transition-state theory with Eckart tunneling on ωB97M-V//ωB97X-D3(BJ) predicts that the gas-phase reaction ZrCl2I2 + HI → ZrClI3 + HCl (remark: this method missed its lab check on rates) has a log10 of the fraction of collisions leading to reaction at 100 °C (high-pressure limit) of -10.3, a log10 of the fraction of collisions leading to reaction at 200 °C (high-pressure limit) of -8.9, a log10 of the fraction of collisions leading to reaction at 300 °C (high-pressure limit) of -8.1 and a log10 of the fraction of collisions leading to reaction at 400 °C (high-pressure limit) of -7.4.
transition-state theory with Eckart tunneling on ωB97M-V//ωB97X-D3(BJ) predicts that the vapor-phase ligand metathesis of TaHI4 with SiH4 giving TaH2I3 and SiH3I (remark: not checked against measurements) has a log10 of the fraction of collisions leading to reaction at 100 °C (high-pressure limit) of -15.6, a log10 of the fraction of collisions leading to reaction at 200 °C (high-pressure limit) of -13.2, a log10 of the fraction of collisions leading to reaction at 300 °C (high-pressure limit) of -11.6 and a log10 of the fraction of collisions leading to reaction at 400 °C (high-pressure limit) of -10.5.